vapor-phase conversion of NbF5 and SiH2Cl2 into NbHF4 and SiHCl2F by exchange of ligands; ωB97M-V//ωB97X-D3(BJ) (remark: not checked against measurements); reaction enthalpy at 298 K: 13.6 kJ/mol; Gibbs energy of reaction at 100 °C and 1 bar: 8.2 kJ/mol; Gibbs energy of reaction at 200 °C and 1 bar: 6.5 kJ/mol; Gibbs energy of reaction at 300 °C and 1 bar: 4.8 kJ/mol; Gibbs energy of reaction at 400 °C and 1 bar: 3.1 kJ/mol
amorphous SiO2 with 4.1 OH per 100 Å² of surface, reaction O-H* + SiMe3(NHSiMe3) → O-SiMe3* + SiMe3(NH2) (SiMe3(NHSiMe3) = hexamethyldisilazane), in-plane cell area 1.45 nm², pressure of the gas 10 Pa; transition-state theory on r2SCAN+rVV10 (remark: this method missed its lab check on sticking probabilities; one patch of a glass that a learned potential made; the reference surface relaxed to a lower form; the slab has a lower form); log10 of the net rate per site in s⁻¹, ignoring competing reactions (150 °C): 1.9; log10 of the net rate per site in s⁻¹, ignoring competing reactions (250 °C): 0.9; log10 of the net rate per site in s⁻¹, ignoring competing reactions (350 °C): 0.2; log10 of the net rate per site in s⁻¹, ignoring competing reactions (450 °C): -0.3
bare NiSi(010), in the setting Pnma, whose b is the shortest axis, F atom (bonded to W, and to Si of the surface; F-W 2.13 Å, F-surface Si 1.83 Å) of intact adsorbed WF6, coverage 0.89 per nm²; PBEsol ΔSCF on r2SCAN+rVV10 geometries (remark: its lab check passed, but had no case like this; the thin slab distorts; the surface is metastable, as it has a lower form; partly dissociated, with a bond stretched by over 18%; at best metastable, as a reacted form is lower); core-level F 1s binding energy (from the Fermi level, calibrated to one measured line): 685.10 eV
InGaZnO4 (P2/m), Ga on Zn's site next to N on O's site, Ga and Zn ordered in rows, charge +1, spin 1/2, on the O site with 2 Ga and 2 Zn at a mean 2.03 Å, about Cs symmetry, nucleus: Zn with 4 O at 1.93 to 2.02 Å, 2.55 Å from the atom with the most spin; HSE06 hybrid DFT (remark: the isotropic part lacks core polarization); isotropic ⁶⁷Zn hyperfine coupling a: -16.4 MHz; axial ⁶⁷Zn hyperfine coupling b (A∥ = a + 2b): 2.05 MHz
half-Heusler MgPdSb, relaxed using the r2SCAN functional; LAK; ballistic conductance per area (across the (001) plane): 0.650 ×10¹⁵ S/m²; ballistic conductance per area (across the (110) plane): 0.639 ×10¹⁵ S/m²; ballistic conductance per area (across the (111) plane): 0.674 ×10¹⁵ S/m²
amorphous mixed oxide of indium, gallium and zinc in the atomic proportions 2:2:1, O atom (bonded to 2 In and 1 Ga; 3.69 Å from the defect) at interstitial H (charge -1; as a hydroxyl; nearest metals Ga at 2.4 Å, Zn at 2.6 Å, Zn at 2.6 Å, In at 2.8 Å and Ga at 2.9 Å); HSE06 on r2SCAN geometries (remark: such values missed their lab check; a learned potential made the glass; it may ionize in a larger cell; metals trap two of the electrons, and in HSE06 such forms are almost never as stable as charge +1); quadrupole coupling C_Q of ¹⁷O: -3.46 MHz
CH2CHCHCH2* on Ru(0001); optB88-vdW//rev-vdW-DF2 (remark: the same calculation in rev-vdW-DF2 missed its lab check); adsorption energy (negative if bound): -2.27 eV; formation energy (against CH4(g) and H2(g)): 2.43 eV
Cu (copper) (Fm-3m), interstitial He (He_i), competing low-energy geometry, He–Cu coordination number 6, d(He–nearest ideal Cu site) = 1.79 Å; r2SCAN meta-GGA; Bader charge of He: -0.12 e; Bader volume of He: 3.8 Å³
AlN (aluminum nitride) (P6_3mc), (0001) I2 intrinsic stacking fault, stretched by 3% perpendicular to the plane, with the work term for that constant stress included, periodic images 51 Å apart; r2SCAN meta-GGA (remark: not checked against measurements); calculated band gap narrowing: 0.284 eV; valence band edge relative to the perfect crystal's: 0.123 eV; conduction band edge relative to the perfect crystal's: -0.160 eV
W (Im-3m), under a constant hydrostatic pressure of 4 GPa, in tension along [111], other stresses relaxed, stress and strain counted from the hydrostatic state; r2SCAN meta-GGA; transverse strain (along [1-10], at 1% tensile strain): -0.3 %; transverse strain (along [1-10], at 2.5% tensile strain): -0.7 %; transverse strain (along [1-10], at 5% tensile strain): -1.5 %; transverse strain (along [1-10], at 7.5% tensile strain): -2.1 %; transverse strain (along [1-10], at 10% tensile strain): -2.8 %; transverse strain (along [1-10], at 12.5% tensile strain): -3.4 %
reaction iPr-dad* → 2 CH3CH(CH3)NCH* on Si-terminated CoSi2(111), iPr-dad: 1,4-diisopropyl-1,4-diazabutadiene; harmonic transition-state theory on RPBE//rev-vdW-DF2; log10 of the forward rate constant in s⁻¹ (200 °C): 6.0; log10 of the forward rate constant in s⁻¹ (300 °C): 7.3; log10 of the forward rate constant in s⁻¹ (400 °C): 8.2; log10 of the backward rate constant in s⁻¹ (300 °C, per site at unit coverages): -0.2; log10 of the reaction probability per collision from the gas (300 °C): -11.7
clean β-Ga2O3(010), top Ga atom (originally bonded to 3 O) carrying 3 Cl and 1 TMEDA (the surface has 3 H on its O atoms; TMEDA = tetramethylethylenediamine), in-plane supercell area: 1.37 nm2; r2SCAN+rVV10 (remark: a state may be metastable; the surface is metastable, as it has a lower form); Bader charge of the Ga atom: 1.75 e; total Bader charge of the ligands: -1.64 e; outward displacement of the Ga atom: 2.39 Å; length of the Ga atom's shortest bond to the surface: 1.90 Å; number of the Ga atom's remaining bonds to the surface: 1
orthorhombic-phase Hf0.5Zr0.5O2 layer contacted on both sides by tungsten (001), O atom (bonded to 2 Zr at 2.10 to 2.13 Å and 2 Hf at 2.15 to 2.35 Å; 4.4 Å into the orthorhombic Hf0.5Zr0.5O2 from the electrode's outer plane that the polarization points away from) in a stack; PBEsol ΔSCF on r2SCAN geometries (remark: atoms' shifts narrowly missed their lab check; one small model of the interface; the oxide's binding energies are probably too high); core-level O 1s binding energy (from the Fermi level, calibrated to one measured line): 531.69 eV
the gas-phase dissociative electron attachment e⁻ + ZrCl3(OSiMe3) → ZrCl3⁻ + OSiMe3; r2SCAN-D4//ωB97X-D3(BJ) (remark: not checked against measurements; a ground state's spin is unsure); thermochemical threshold energy at 0 K: 4.35 eV
gaseous SnH2(vinyl), name: dihydrido(vinyl)tin; ωB97X-D3(BJ); zero-point energy: 1.481 eV; lowest harmonic wavenumber: 125 cm-1; highest harmonic wavenumber: 3213 cm-1
Al (aluminum) (Fm-3m); PBEsol on rescaled r2SCAN geometries (remark: not checked against measurements); bulk ballistic conductance per area at 300 K (along [10-1]): 1.46 ×10¹⁵ S/m²
dissociative attachment process e + SeO2Br → O⁻ + SeOBr in the gas phase; ωB97M-V//ωB97X-D3(BJ) (remark: not checked against measurements); thermochemical threshold energy at 0 K: 0.88 eV
Y-doped wurtzite Al0.67Sc0.33N with Y on 8.33% of cation sites, (0001) film, -3% biaxial strain, Al28Sc16Y4N48 SQS cell, homogeneous polarization switching via the h-BN-like structure; r2SCAN meta-GGA (remark: not checked against measurements); switching barrier: 426.5 meV per formula unit; energy of the reversed state relative to the start, with the dopants left in place: 6.7 meV per formula unit
surface reaction HCl* + O* → OH* + Cl* on the Ir(111) surface; harmonic transition-state theory on r2SCAN+rVV10//rev-vdW-DF2 (remark: the same calculation in rev-vdW-DF2 missed its lab check on barriers); log10 of the forward rate constant in s⁻¹ (200 °C, per site at unit coverages): 11.0; log10 of the forward rate constant in s⁻¹ (300 °C, per site at unit coverages): 11.1; log10 of the forward rate constant in s⁻¹ (400 °C, per site at unit coverages): 11.1; log10 of the backward rate constant in s⁻¹ (300 °C, per site at unit coverages): 4.1
the transition state of the gas-phase ligand exchange Rh(C2H4)2(acac) + Al(CH3)3 → Rh(C2H4)2(CH3) + Al(acac)(CH3)2, singlet path, step 2 of 2; acac: acetylacetonate; ωB97X-D3(BJ); Al-O distance (bond that the reaction forms): 1.87 Å; Al-O Mayer bond order (bond that the reaction forms): 0.78
Mo (molybdenum) (Im-3m), free-standing [111] NW (diameter 0.47 nm), 3 atoms in one repeat length; PBEsol on rescaled r2SCAN geometries (remark: the relaxation wasn't fully converged; functionals differ widely on its moments); density of states at the Fermi level: 1.90 states/(eV atom)
4H-silicon carbide, vacancy-Cl pair (V_Si–Cl_C), 4H polytype, charge +2, spin 3/2, on the hexagonal site of Si and the quasi-cubic site of C, about Cs symmetry, nucleus: Si with 4 C at 1.84 to 1.89 Å, 1.84 Å from the atom with the most spin, mean of 4 alike; HSE06 hybrid DFT (remark: a state with opposed spins is lower; the ground state is unsure); net spin on the atom (in its Voronoi cell): 0.010 electrons; net s spin on the atom (in its PAW sphere): -0.004 electrons; net p spin on the atom (in its PAW sphere): -0.008 electrons; net d spin on the atom (in its PAW sphere): 0.011 electrons
MgAl2O4 spinel (Fd-3m), interstitial B; r2SCAN meta-GGA (remark: the spin is unsure; a lower state may be missing); unpaired electrons (charge +3): 0.0; unpaired electrons (charge +1): 0.0; unpaired electrons (charge 0): 1; unpaired electrons (charge -1): 2; unpaired electrons (charge -2): 1; local moment on the B atom (charge 0, in its PAW sphere): 0.33 μB
monoclinic HfO2 (P21/c), interstitial Rh, charge -1, atom: O with 1 Rh at 2.02 Å and 3 Hf at 2.10 to 2.19 Å, 2.0 Å from the defect; PBEsol ΔSCF on r2SCAN geometries (remark: such values missed their lab check); core-level O 1s binding-energy shift (relative to the same site in the perfect crystal): 0.32 eV; core-level O 1s binding-energy shift (relative to the mean over O's sites in the perfect crystal): 0.08 eV